Computed values

1. (100) monoclinic NaLi3TiTeSe3 surface (#4): r2SCAN+rVV10 ionisation energy 5.75 eV
2. tetragonal Ba2AsSe (#141): hybrid DFT (HSE06) computed E_gap 0.90 eV